Simulation summary

Compound, Space group, Case, Functional, Remark, Result
"thermally activated (plasma-free) ALD of TaSi2 on TaSi2(10-12) with Si termination, half-cycles in the order TaBr5, SiH2Cl2", -, "doses: 10 Pa for 2 s then 100 Pa for 10 s, with 5 s purges", a mean-field microkinetic model on r2SCAN+rVV10//rev-vdW-DF2 (worse than guessing on published processes), "this model missed its lab check; some by-products' volatility is assumed; etching; that may be false, as this functional puts deposition too far uphill; the amount may depend on the film's assumed reach", net Si GPC at 400 °C -0.33 atoms/nm²; net Ta GPC at 400 °C -0.17 atoms/nm²
diamond cubic Si, No. 227, "substitutional Pb atom (Pb_Si), neutral charge state, defect density 1×10²⁰ cm⁻³", HSE06 (partly with r2SCAN force constants) + T-matrix and Boltzmann transport, the same calculation in r2SCAN missed its lab check, drop in κ_lat at T = 300 K 64 %; defect-induced thermal resistivity at 300 K 10 m K/kW
sapphire (Al2O3), -, "Al-site Ge (Ge_Al), direction-averaged, q = -1, n_def = 1e20 cm⁻³, carrier-phonon scattering not included", r2SCAN + T-matrix and Boltzmann transport, this method missed its lab check on dopants that give free carriers; the defect's scattering is probably a little low, κ_lat at 300 K with boundary scattering (L = 20 nm) 10.6 W/(m·K); κ_lat at 300 K with boundary scattering (L = 100 nm) 16.3 W/(m·K); κ_lat at 300 K with boundary scattering (L = 1000 nm) 23.4 W/(m·K)
pseudomorphic V on Rh(110), -, 1 monolayer, r2SCAN+rVV10, the slab's magnetism may be an artefact, workfunction 3.71 eV; d_min between first-ML atoms and substrate Rh 2.45 angstrom; average Bader charge of the first-layer atoms 0.91 e; unsigned Hirshfeld spin moment per atom in the outermost layer 1.62 μB; surface-layer d-band centre with respect to the Fermi level 0.27 eV
gas-phase reaction Mo(N(CH3)2)4 + SiH3OH → Mo(N(CH3)2)3(OSiH3) + HN(CH3)2, -, "second reactant: a molecular model of a lone silanol, in its smallest model; surface modeled: silica", transition-state theory with Eckart tunneling on PBE0-D3(BJ)//ωB97X-D3(BJ), "not checked against measurements; overstated, as the saddle lies below the reactants", log₁₀ of the second-order rate constant (cm³ molecule⁻¹ s⁻¹) in the infinite-pressure limit at 100 °C -13.2; log₁₀ of the second-order rate constant (cm³ molecule⁻¹ s⁻¹) in the infinite-pressure limit at 200 °C -13.6; log₁₀ of the second-order rate constant (cm³ molecule⁻¹ s⁻¹) in the infinite-pressure limit at 300 °C -13.7; log₁₀ of the second-order rate constant (cm³ molecule⁻¹ s⁻¹) in the infinite-pressure limit at 400 °C -13.9
HfZrO4, No. 7, "defect pair of O-site N and Hf-site Al (N_O–Al_Hf), atomically ordered alloy, global-minimum geometry for each charge state q", DD-r2SCAN, the supercell may bias an open shell's anisotropy; not checked against measurements, "lowest principal elastic dipole moment at charge +3 and EF = Ev (positive sign: defect expands the lattice) -1.4 eV; elastic dipole P_mid (intermediate eigenvalue, positive for outward expansion of the crystal), charge +3, EF = VBM 2.3 eV; largest principal value of the elastic dipole tensor in charge state +3 with the Fermi level at the VBM (positive for lattice expansion) 7.7 eV"
"isolated Ag atom on defective free-standing ML 1H-WSe2 (one V_Se, upper Se sublayer)", -, -, RPBE on r2SCAN+rVV10 geometries, the same calculation in r2SCAN+rVV10 missed its lab check, "binding energy at the most stable site, relative to the free atom (positive = bound) 1.26 eV; energy at the penetration transition state, referenced to the free atom 4.20 eV; energy at the most stable site relative to an adatom on the pristine sheet -1.19 eV; energy of the penetration transition state referenced to the adatom on the pristine sheet 4.27 eV"
"1,3-dimethylimidazol-2-ylidene adsorbed on hydroxylated monoclinic ZrO2(-111), with 4.5 bridging OH per nm²", -, molecularly adsorbed at 0.75 per nm², ωB97M-V//r2SCAN+rVV10, not checked against measurements; a bond of the surface opens, adsorption energy (negative if bound) -1.56 eV